DFT results

crystal	symmetry	case	method	remark	e-ph coupling constant	electronic MFP λe (T = 300 K) [nm]
fluorite-type CoSi2	-	-	r2SCAN	-	0.385	11.14
Ni3Si	Pm-3m	-2.4% uniaxial strain parallel to [110]	PBEsol	doubtful	0.110	10.77
fluorite-type PtGa2	Fm-3m	-	PBEsol	-	0.659	7.750
PtIn2	Fm-3m	-	r2SCAN	-	0.331	17.61